Computed values

With SevenNet-l3i5 (machine-learned potential), we obtain for HfPtSi (Pnma) a polycrystalline shear modulus in the Voigt-Reuss-Hill approximation of 55.76 GPa and a polycrystalline Young's modulus (Hill) of 152.3 GPa. Calculations on Al5PAs4 (R3m) with PET-MAD-S 1.6 (machine-learned potential) yield an elastic stiffness coefficient c44 of 36.25 GPa, a VRH Poisson's ratio of 0.254, a Vickers hardness H_V from an empirical formula of 6.203 GPa, a longitudinal acoustic velocity (polycrystalline average) of 6.015 km/s, a transverse acoustic velocity v_T in polycrystalline form of 3.452 km/s and a θ_D from the mean sound velocity of 404.8 K. Calculations on CsBa2AsBr2 (P-6m2) (+1.5% biaxial strain in the (0001) plane) with GGA-PBEsol yield an average volume per atom of 41 Å³ per atom. Calculations on AuLi5Cl6 (R3) (+1.2% uniaxial strain along [0001]) with PET-OMat-S (machine-learned potential) yield an average volume per atom of 22 Å³ per atom. Calculations on Hf6ZrC4N3 (R3m) with PET-OMat-S (machine-learned potential) yield an average volume per atom of 12 Å³ per atom. Calculations on Li2Sn2C3 (R3m) (-0.8% biaxial strain in the (0001) plane) with GGA-PBEsol yield an average volume per atom of 14 Å³ per atom. With rev-vdW-DF2, we obtain for Pb5C3Ge2 (P3m1) (at 1.5 GPa) a volume change of -2.760 %. Calculations on In2SbAlN4 (I-4) (on the lattice of In2GaAlN4) with GGA-PBE yield an electronic density of states near the Fermi level (within about 0.2 eV) of 0.163 states/eV per atom. Calculations on Sn2GeSi2 (R3m) with r²SCAN yield a formation energy from the elements of 0.1 eV/atom. With GGA-PBE, we obtain for layered perovskite SRO214 (I4/mmm) (-1.6% biaxial strain in the (001) plane) an electronic density of states near the Fermi level (within about 0.2 eV) of 0.441 states/eV per atom, a spin polarization near E_F of 9.32 %, a largest atomic spin magnetic moment of 0.120 μ_B, a ΔE vs. the undeformed cell of 7.308 meV per atom and a mean in-plane stress σ_∥ (positive = tensile) of -5.573 GPa. Calculations on HfZrGe2O8 (I-4) with MACE-MPA-0 (machine-learned potential) yield an elastic stiffness coefficient c44 of 72.73 GPa, a VRH Poisson's ratio of 0.312, a longitudinal acoustic velocity (polycrystalline average) of 6.869 km/s, a transverse acoustic velocity v_T in polycrystalline form of 3.591 km/s and a θ_D from the mean sound velocity of 542.5 K. With GGA-PBEsol, we obtain for TiNbRh4Al2 (Pmm2) (on the lattice of TiNbCo4Al2) an average nearest-neighbor distance of 2.484 Å and an average distance from the Rh site to its 12 nearest neighbors of 2.608 Å. Calculations on Zn2In2O5 (P63/mmc) (+2% biaxial strain in the (0001) plane) with GGA-PBEsol yield an a of 3.504 Å, a c-axis length of 22.39 Å, a ρ of 6.143 g/cm³, an average nearest-neighbor distance of 2.031 Å, a shortest bond length from O to its first coordination sphere of 1.955 Å and a longest O bond length in the first coordination shell of 2.160 Å. When unstrained Zn2In2O5 ((1,2)-type, P63/mmc) is measured, a = 3.376, c = 23.15 Å. With GGA-PBEsol, we obtain for Ir5B4 (P63/mmc) (+2% biaxial strain in the (0001) plane) an a of 3.579 Å, a c-axis length of 18.04 Å, a ρ of 16.67 g/cm³, an average nearest-neighbor distance of 2.140 Å, a shortest bond length from B to its first coordination sphere of 2.042 Å and a longest B bond length in the first coordination shell of 2.446 Å. With MACE-MPA-0 (machine-learned potential), we obtain for Mn3Fe3GaGe (P4mm) (+2.25% biaxial strain in the (001) plane, other dimensions held) a ΔE vs. the undeformed cell of 8.230 meV per atom and a mean in-plane stress σ_∥ (positive = tensile) of 4.580 GPa. With GGA-PBEsol, we obtain for ZrTiGe2Si2 (F222) an average volume per atom of 16 Å³ per atom. Calculations on W4SeTe7 (Pm) with PBE+D3(BJ) yield an a of 6.197 Å, a unit-cell edge length b of 3.460 Å, a c-axis length of 13.53 Å, a ρ of 9.777 g/cm³, an average nearest-neighbor distance of 2.721 Å and an interaxial angle β in the conventional cell of 91.90 degrees. Calculations on InAu7O4 (C2/m) with HSE yield a calculated direct gap E_g,dir of 1.624 eV. With revPBE+D3(BJ), we obtain for anatase-type tin(IV) oxide (+1.2% biaxial strain in the (001) plane) an orientationally averaged effective hole mass (harmonic average) of 2.841 mₑ, a ΔE vs. the undeformed cell of 2.746 meV per atom and a mean in-plane stress σ_∥ (positive = tensile) of 2.601 GPa. Calculations on a sheet of InSbTe3 with GGA-PBEsol yield an average in-plane Young's modulus Y_2D of 50.36 N/m. Calculations on a sheet of KGaSSe with GGA-PBEsol yield an electronic density of states near the Fermi level (within about 0.2 eV) of 1.214 states/eV per atom. Calculations on Ca3SiTe (P-6m2) with PET-OMat-S (machine-learned potential) yield a min. optical phonon freq. at Γ (imag. as negative) of 34.63 cm⁻¹. With GGA-PBE, we obtain for PdCoGe2 (Pmm2) a magnetization M of 0.1 μB per atom. Calculations on LiTi3O4 (Cmmm) (at 5 GPa) with r²SCAN yield an a of 5.933 Å, a unit-cell edge length b of 8.179 Å, a c-axis length of 2.929 Å, a ρ of 5.013 g/cm³, an average nearest-neighbor distance of 2.017 Å and a shortest bond length from O to its first coordination sphere of 1.948 Å.